A15 Cr3Pt (Pm-3n), started as Pm-3n; vdW-DF-C09 (remark: doubtful: it includes the strain energy of another functional's geometry); formation energy per atom 0.00 eV atom⁻¹